Within r2SCAN+rVV10, Cd4TeSeS2 [I-42m] is found to have a ΔE(VB1–VB2) of 0.00 eV.